Calculated properties

| Crystal | System | Method | Remark | Zero-point vibrational energy (ZPVE) contribution to the transition state energy relative to isolated reactants [eV] |
|---|---|---|---|---|
| a-SiO₂ surface with OH coverage of 4.1 nm⁻² | etch step (*O)2SiF2 + HCl(g) + NH3(g) → (*O)SiClF2 + *OH + NH3(g) (HCl breaking the Si-O back bond, with NH3 as the proton's relay; once the site has reacted with 1 HF), reacting Si: initial d(Si-F) = 1.57, 1.58 Å, d(Si-O) = 1.60, 1.61 Å, 1.61 Å bond broken, 1.45 nm² supercell | r²SCAN+rVV10 | one patch of a glass that a learned potential made; one site of one small amorphous model; the saddle covers only a later part of the step; the surface is metastable, as it has a lower form | 0.19 |